compound	symmetry	system	functional	ε∞ (IPA)	experimental value
tetragonal RbBF4 (rubidium tetrafluoroborate)	No. 141	gap: HSE06, wavelength: 280, thickness: 500	r2SCAN with independent particles and HSE06's gap	1.87	-
orthorhombic NaAs2F7	No. 44	gap: HSE06, wavelength: 589, thickness: 500	r2SCAN+rVV10 with independent particles and HSE06's gap	2.54	-
wurtzite gallium arsenide	No. 186	gap: HSE06, wavelength: 589, thickness: 500	r2SCAN with independent particles and HSE06's gap	10.26	GaAs (zincblende, F-43m): electronic permittivity = 10.6 (300 K)
monoclinic KNaAg2(CO3)2	No. 8	gap: HSE06, wavelength: 589, thickness: 500	r2SCAN with independent particles and HSE06's gap	3.32	-
Rh2TeBr5	P-1	gap: HSE06, wavelength: 589, thickness: 500	r2SCAN+D4 with independent particles and HSE06's gap	8.02	-
Sn2Sb2Te5	P-3m1	gap: HSE06, wavelength: 589, thickness: 500	r2SCAN+rVV10 with independent particles and HSE06's gap	45.51	-
rhombohedral CsVCl6	No. 166	gap: HSE06, wavelength: 577, thickness: 500	r2SCAN+rVV10 with independent particles and HSE06's gap	5.26	-
orthorhombic LiTaMoO6	No. 18	gap: HSE06, wavelength: 589, thickness: 500	r2SCAN+rVV10 with independent particles and HSE06's gap	4.66	-